Calculated properties

| crystal | symmetry | method | incompressibility [GPa] |
|---|---|---|---|
| tetragonal KLaNi4As4 | P4/mmm, no. 123 | DFT-r2SCAN | 56 |